Calculations on the Ge primary knock-on atom (PKA) in Ge (space group No. 227) (bonded to 4 Ge, 144-atom cell at 0 K, kicked along [0.69 1 -0.38], 54° from pointing at a bonded neighbour, on a line that passes 1.3 Å from the Ge atom 4.5 Å ahead, one trajectory after a recoil of 27.1 eV) with r2SCAN meta-GGA (remark: not checked against measurements) yield a potential energy over the perfect crystal's (at the trajectory's highest frame) of 20.87 eV.
With r2SCAN molecular dynamics, we obtain for a recoiling Mg atom in MgO (space group Fm-3m) (bonded to 6 O, 184-atom cell at 0 K, kicked along [-0.1 0.11 -1], 8° from pointing at a bonded neighbour, on a line that passes 0.3 Å from the O atom 2.1 Å ahead, one trajectory after a recoil of 97.2 eV) a potential energy over the perfect crystal's (at 34.62 fs) of 55.40 eV, a potential energy over the perfect crystal's (at 51.58 fs) of 61.81 eV, a potential energy over the perfect crystal's (at 77.66 fs) of 53.81 eV, a potential energy over the perfect crystal's (at 114.4 fs) of 50.07 eV, a potential energy over the perfect crystal's (at 170.72 fs) of 46.45 eV and a potential energy over the perfect crystal's (at 258.21 fs) of 39.12 eV.
With r2SCAN molecular dynamics, we obtain for the Si primary knock-on atom (PKA) in Si (space group No. 227) (bonded to 4 Si, 144-atom cell at 0 K, kicked along [-0.33 -0.95 -1], 49° from pointing at a bonded neighbour, on a line that passes 0.9 Å from the Si atom 3.7 Å ahead, one trajectory after a recoil of 11.9 eV) a potential energy over the perfect crystal's (at 3.75 fs) of 0.66 eV, a potential energy over the perfect crystal's (at 5.03 fs) of 1.11 eV, a potential energy over the perfect crystal's (at 7.68 fs) of 2.15 eV, a potential energy over the perfect crystal's (at 11.95 fs) of 3.42 eV, a potential energy over the perfect crystal's (at 16.59 fs) of 3.84 eV and a potential energy over the perfect crystal's (at 24.95 fs) of 5.26 eV.
With HSE06 on r2SCAN geometries, we obtain for the As primary knock-on atom (PKA) in GaAs (space group No. 216) (bonded to 4 Ga, 144-atom cell at 0 K, kicked about 3° off [100], 52° from pointing at a bonded neighbour, on a line that passes 1.9 Å from the Ga atom 4.3 Å ahead, one trajectory after a recoil of 13.1 eV) (remark: not checked against measurements) a potential energy over the perfect crystal's (at the trajectory's highest frame) of 11.43 eV.
Calculations on the Si primary knock-on atom (PKA) in Si₃N₄ (β-Si3N4 structure, bonded to 4 N, 182-atom cell at 0 K, kicked about 3° off [-1010], 55° from pointing at a bonded neighbour, on a line that passes 0.9 Å from the N atom 3.2 Å ahead, one trajectory after a recoil of 74 eV) with r2SCAN molecular dynamics yield a potential energy over the perfect crystal's (at 37.54 fs) of 47.77 eV, a potential energy over the perfect crystal's (at 54.43 fs) of 52.85 eV, a potential energy over the perfect crystal's (at 83.56 fs) of 48.97 eV, a potential energy over the perfect crystal's (at 123.54 fs) of 40.43 eV, a potential energy over the perfect crystal's (at 184.74 fs) of 37.04 eV and a potential energy over the perfect crystal's (at 275.5 fs) of 33.06 eV.
With r2SCAN meta-GGA, we obtain for the O primary knock-on atom (PKA) in SiO₂ (α-quartz structure, bonded to 2 Si, 180-atom cell at 0 K, kicked along [0.45 0.55 -1 -0.62], 48° from pointing at a bonded neighbour, on a line that passes 0.6 Å from the O atom 4.5 Å ahead, one trajectory after a recoil of 22.6 eV) (remark: not checked against measurements) a potential energy over the perfect crystal's (at the trajectory's highest frame) of 16.37 eV.
With r2SCAN molecular dynamics, we obtain for the O primary knock-on atom (PKA) in HfO₂ (monoclinic baddeleyite structure, axes a < b < c, β = 99°, bonded to 4 Hf, 192-atom cell at 0 K, kicked about 3° off [001], 50° from pointing at a bonded neighbour, on a line that passes 0.2 Å from the O atom 2.6 Å ahead, one trajectory after a recoil of 20.6 eV) (remark: may be off, as a trajectory didn't conserve energy well) a potential energy over the perfect crystal's (at 27.36 fs) of 13.77 eV, a potential energy over the perfect crystal's (at 41.97 fs) of 14.03 eV, a potential energy over the perfect crystal's (at 62.26 fs) of 15.13 eV, a potential energy over the perfect crystal's (at 95.95 fs) of 16.27 eV, a potential energy over the perfect crystal's (at 140.44 fs) of 13.96 eV and a potential energy over the perfect crystal's (at 209.15 fs) of 14.50 eV.
With PBEsol on r2SCAN geometries, we obtain for the C primary knock-on atom (PKA) in SiC (space group No. 216) (bonded to 4 Si, 184-atom cell at 0 K, kicked about 3° off [-1-1-1], 3° from pointing at a bonded neighbour, on a line that passes 0.1 Å from the Si atom 1.9 Å ahead, one trajectory after a recoil of 46.9 eV) (remark: not checked against measurements) a potential energy over the perfect crystal's (at the trajectory's highest frame) of 35.85 eV.
With PBEsol on r2SCAN geometries, we obtain for the C primary knock-on atom (PKA) in C (space group No. 227) (bonded to 4 C, 184-atom cell at 0 K, kicked along [0.69 1 -0.38], 54° from pointing at a bonded neighbour, on a line that passes 0.8 Å from the C atom 4.3 Å ahead, one trajectory after a recoil of 46.9 eV) (remark: not checked against measurements) a potential energy over the perfect crystal's (at the trajectory's highest frame) of 36.07 eV.
Calculations on the Ge primary knock-on atom (PKA) in ordered Si₀.₅Ge₀.₅ (space group No. 216) (bonded to 4 Si, 144-atom cell at 0 K, kicked along [0.17 -1 0.01], 48° from pointing at a bonded neighbour, on a line that passes 1.6 Å from the Si atom 4.3 Å ahead, one trajectory after a recoil of 18.8 eV) with r2SCAN meta-GGA (remark: not checked against measurements) yield a potential energy over the perfect crystal's (at the trajectory's highest frame) of 15.21 eV.
Calculations on the O primary knock-on atom (PKA) in Al₂O₃ (corundum structure, bonded to 4 Al, 190-atom cell at 0 K, kicked along [-0.2 -0.8 1 -0.17], 61° from pointing at a bonded neighbour, on a line that passes 0.9 Å from the Al atom 3.1 Å ahead, one trajectory after a recoil of 24.8 eV) with RPBE on r2SCAN geometries (remark: not checked against measurements) yield a potential energy over the perfect crystal's (at the trajectory's highest frame) of 19.42 eV.
With PBEsol on r2SCAN geometries, we obtain for the Al primary knock-on atom (PKA) in AlN (space group No. 186) (wurtzite structure, bonded to 4 N, 192-atom cell at 0 K, kicked along [-0.7 1 -0.3 0.12], 50° from pointing at a bonded neighbour, on a line that passes 0.8 Å from the Al atom 3.0 Å ahead, one trajectory after a recoil of 39.1 eV) (remark: not checked against measurements) a potential energy over the perfect crystal's (at the trajectory's highest frame) of 27.61 eV.